First-principles data

a-GaZnO (Ga:Zn = 1:5), Ga atom (neighbours O at 1.82, 1.84, 1.86 and 1.87 Å; nearest metal Zn at 2.87 Å), undefected host, quenched structure no. 7; r2SCAN ΔSCF (remark: not checked against measurements; a learned potential made the glass); ΔEB(Ga 2p) with respect to the pristine-film Ga average 0.19 eV
H-covered Si(001)-2×1, reaction GeH3SiH3(g) + H* → GeH3* + SiH4(g) (exchange with a surface group; the molecule's Ge atom gives one of its own H atoms to the leaving group, and takes the surface's) at a surface Si atom, 2.36 nm² cell; HSE06-D3(BJ)//r2SCAN+rVV10 (remark: its k-points omit Γ, so the gap may be too wide); computed thin-slab band gap including surface states before the reaction 2.40 eV; slab HOMO energy vs. vacuum before reaction -5.62 eV; energy of the slab's lowest unoccupied state relative to the vacuum level before reaction -3.21 eV; computed thin-slab band gap including surface states after the reaction and removal of any gaseous product 2.41 eV; top of the slab's occupied states referenced to vacuum after the step once any gaseous product has left -5.63 eV; position of the reacted slab's lowest empty electronic state relative to E_vac after release of any product gas -3.22 eV
zinc-blende SiGe (F-43m), interstitial F next to interstitial O, an ordered alloy, charge 0, spin 1/2, about Cs symmetry, nucleus: O with 1 Si at 1.62 Å and 1 Ge at 1.86 Å, part of the defect, 2.61 Å from the atom with the most spin; HSE (remark: this charge is never the stable one; sensitive to the k-mesh); l = 1 component of the spin population in the atom's PAW sphere 0.025 electrons
amorphous mixed oxide of indium, gallium and zinc in the atomic proportions 10:1:1, In atom (bonded to 6 O; 3.64 Å from the defect) at interstitial H (charge +1; as a hydroxyl; nearest metals Zn at 2.5 Å, In at 2.8 Å, In at 2.9 Å, In at 2.9 Å and In at 3.0 Å); r²SCAN (remark: such values missed their lab check, which had only other elements; a learned potential made the glass); quadrupole coupling constant C_Q of ¹¹⁵In -110 MHz; quadrupolar asymmetry parameter ηQ 0.57
clean Pd(111) surface, O atom (bonded to C, and to Pd of the surface; accepting an H bond from O) of intact adsorbed hexafluoroacetylacetone (enol), areal coverage of 0.95 per square nanometer; PBEsol ΔSCF on r2SCAN+rVV10 geometries (remark: its lab check passed, but had no case like this); O 1s binding energy (referenced to the Fermi level, calibrated to one measured line) 530.41 eV
dissociation of adsorbed CH3CH2CHC into adsorbed CH3CHCHC and H on Mo/Si-terminated tetragonal MoSi2(110); harmonic transition-state theory on optB88-vdW//rev-vdW-DF2 (remark: the same calculation in rev-vdW-DF2 missed its lab check on barriers); decadic logarithm of the forward rate coefficient in s⁻¹ at 200 °C 6.0; decadic logarithm of the forward rate coefficient in s⁻¹ at 300 °C 7.1; decadic logarithm of the forward rate coefficient in s⁻¹ at 400 °C 7.9; lg(k_rev/s⁻¹) at 300 °C, site-normalised, unit coverages 6.4
amorphous mixed oxide of indium, gallium and zinc in the atomic proportions 4:1:1, In atom (bonded to 6 O; 3.09 Å from the defect) at interstitial H (charge -1; as H on metal; nearest metals In at 1.8 Å, In at 3.1 Å, In at 3.4 Å, In at 3.5 Å and In at 3.5 Å); r²SCAN (remark: such values missed their lab check, which had only other elements; a learned potential made the glass; usually not the lowest form at this charge); quadrupole coupling constant C_Q of ¹¹⁵In 258 MHz; quadrupolar asymmetry parameter ηQ 0.45
an extra Ir atom in amorphous In2O3, Fermi level at mid-gap; HSE06 on r2SCAN geometries (remark: not checked against measurements; a learned potential made the glass; no lower charge was tried; the cell was lower at charge 0, +1, +2 and +3, which isn't counted; charge or spin leaves the guest in some cells; an electronic state is unsure); lowest-energy charge state -1 e
amorphous InGaZnO4 with 6.9 OH/nm², band of the bend of OH bonded to two Zn (one mode per cell) at the reacting site after the step O-H* + O-SiH3* → (O)2SiH2* + H2 (earlier: SiH3(NiPr2) binds at O-H and loses NiPr2 as HNiPr2), supercell cross-section 1.2 nm²; r2SCAN+rVV10 (remark: such values missed their lab check in r2SCAN+rVV10; one small patch, and a learned potential made the glass; the product may have lower forms); harmonic frequency 772 cm^-1
gaseous ZnH(vinyl), name: hydrido(vinyl)zinc; binary-encounter-Bethe (BEB) theory on G0W0 levels//ωB97X-D3(BJ) (remark: not checked against measurements); Maxwellian-averaged ionization rate coefficient at an electron temperature of 2 eV 2.5e-16 m³/s; Maxwellian-averaged ionization rate coefficient at an electron temperature of 3 eV 2e-15 m³/s; Maxwellian-averaged ionization rate coefficient at an electron temperature of 5 eV 1.2e-14 m³/s; Maxwellian-averaged ionization rate coefficient at an electron temperature of 10 eV 6.2e-14 m³/s
HCOOH* dissociating to COOH* + H* on Rh(111) at 2.5 Me-amd/nm², 1.57 nm² cell, Me-amd: N,N'-dimethylacetamidinate; r2SCAN+rVV10//rev-vdW-DF2 (remark: not checked against measurements; the slab's lower magnetic state isn't used); reaction energy for separately adsorbed reactants and products -1.00 eV
single Pt adatom on bare rutile TiO2(110), unreacted with the surface; GGA-PBEsol (remark: the same calculation in r2SCAN+rVV10 missed its lab check; the program warned about an electronic state; depends on the slab's thickness); single-atom adsorption strength relative to the gas-phase atom (higher = more strongly bound) 2.71 eV
oxygen-vacancy–hydrogen complex near the interface of m-HfO2(001) grown on a-SiO2, distance to interface 1 = 0.7 Å, in m-HfO2; HISS (remark: one site in one model; the defect moves or rebonds away from this site; the passivant doesn't stay bonded at the defect; includes a wider rearrangement of the stack; its depth differs with its charge; not checked against measurements); passivation reaction energy (negative if exothermic) exchanging atoms with H2 molecules (Fermi level at mid-gap of monoclinic HfO2) -0.53 eV
initially bare monoclinic WO3(001), after replacing 0.9 O per nm² by 2 Br each, removal of one surface atom as WO2Br2(g), 1.08 nm² cell; rev-vdW-DF2//r2SCAN+rVV10 (remark: not checked against measurements; an upper bound); ΔE_removal at the most favorable site found, with any ligands drawn from the surface 3.52 eV
Ru at the Σ17 (410)[001] symmetric tilt grain boundary in fcc Cu, substituting on the most open Cu site, one solute atom per 0.79 nm²; r²SCAN (remark: this method missed its lab check); solute segregation energy, referenced to a substitutional site in bulk Cu (negative values favour segregation) -0.29 eV
amorphous mixed oxide of indium, gallium and zinc in the atomic proportions 1:4:1, O atom (bonded to 2 Ga and 1 Zn; 2.69 Å from the defect) at an O vacancy (charge +2; the missing O was bonded to 1 In, 1 Ga and 1 Zn; nearest metals Ga at 2.4 Å, Zn at 2.6 Å, In at 2.6 Å, Ga at 2.8 Å and Ga at 2.9 Å); LAK on r2SCAN geometries (remark: such values missed their lab check; a learned potential made the glass); nuclear quadrupole coupling constant C_Q of ¹⁷O 4.93 MHz
gas-phase dissociative electron attachment e⁻ + GaCl2(iPr-amd) → GaCl2 + iPr-amd⁻, iPr-amd: N,N'-diisopropylacetamidinato; r2SCAN-D4//ωB97X-D3(BJ) (remark: not checked against measurements); thermochemical threshold at 0 K 2.27 eV
a shorted capacitor of polar (Pca21) Hf0.5Zr0.5O2 (001) between CoAl(110) electrodes, 8 cation planes thick, ordered alloy, CsCl-type CoAl strained to fit the film, abrupt single-domain model, polarization counted from cubic fluorite; LDA on r2SCAN+rVV10 geometries (remark: the same calculation in r2SCAN+rVV10 missed its lab check; the electrode is strained by up to 6.9%; sensitive to spin; includes any change in the interface's bonding); ferroelectric modulation of the electron barrier height (polarisation away from minus towards the electrode) -1.09 eV
bare (001) surface of C54-TiSi2, surface Si atom (bonded to 2 Si and 4 Ti, and to Si of the adsorbate; 0.1 Å below the adsorbate-free surface's top heavy atom; one of 2 alike) beside reacted SiBr4 (split into Br2Si (on Si and Ti) and 2 × Br (on Ti)), areal coverage of 0.64 per square nanometer; r2SCAN on r2SCAN+rVV10 geometries (remark: the thin slab distorts; the surface is metastable, as it has a lower form; other products may be lower); Si Bader charge (ground state) -0.30 e; Bader charge on Si in the core-hole state, including the charge of the hole -1.38 e
3/4-ML Cl-covered GaN(0001) (ML = one Cl per top Ga), ligand transfer Cl* + HCOOH → HCOO* + HCl, which hands HCOO to a top Ga atom (originally bonded to 3 N and 2 Cl), 1.05 nm^2 surface supercell; ωB97M-V//r2SCAN+rVV10 (remark: r2SCAN+rVV10 missed its lab check on barriers; a higher saddle may lie on the way; other bonds change too; the polar slab has an unscreened field); ETS − E_products(ads) -0.03 eV
amorphous mixed oxide of indium, gallium and zinc in the atomic proportions 1:1:4, O atom (bonded to 2 In and 2 Zn; 2.98 Å from the defect) at an O vacancy with one H 3.6 Å away (charge -1; as H on metal; the missing O was bonded to 2 In and 2 Zn; the metals nearest to the vacant site are In at 1.8 Å, In at 2.1 Å, Zn at 2.3 Å, Zn at 2.4 Å and In at 3.5 Å); r²SCAN (remark: such values missed their lab check; a learned potential made the glass; it may ionize in a larger cell; metals trap two of the electrons, and in HSE06 such forms are almost never as stable as charge +1); nuclear quadrupole coupling constant C_Q of ¹⁷O -1.69 MHz; quadrupolar asymmetry parameter ηQ 0.53
monoclinic ZrO2, Ca_{Zr}-V_{O} associate, charge -1, spin 1/2, on the O site with 3 Zr at a mean 2.09 Å, about C1 symmetry, nucleus: O with 3 Zr at 2.09 to 2.26 Å and 1 Ca at 2.34 Å, 4.54 Å from the atom with the most spin; DD-PBE0 on HSE06 geometries; isotropic part of the ¹⁷O hyperfine tensor -4.34 MHz; anisotropic part b of the ¹⁷O hyperfine interaction (A∥ = a_iso + 2b) -2.99 MHz; CQ(¹⁷O) 1.82 MHz; spin density integrated over the atom's Voronoi cell 0.037 electrons
polar orthorhombic (Pca21) HfO2 with N on 3.12% of the anion sites and compensating vacancies on 1.56% of the O sites, (111) film at -2% biaxial strain, Hf32O61N2 cell, lowest unconstrained path found for polarization reversal in 32 formula units; GGA-PBEsol (remark: not checked against measurements); transition-state energy for polarization switching, relative to the initial polar state 39.4 meV per formula unit
hydroxyl-terminated α-Al2O3(0001) (15.3 μ-OH/nm²), band of the O-H stretch of weakly hydrogen-bonded OH bonded to two Al (one mode per cell) at the reacting site after the step O-SiMe3* + TiCl4 → O-TiCl3* + SiMe3Cl (earlier: SiMe3(NMe2) binds at O-H and loses NMe2 as HNMe2), supercell cross-section 1.4 nm²; rev-vdW-DF2 (remark: the product may have lower forms); mean internuclear distance r of the bonds taking part in the stretch 0.981 angstrom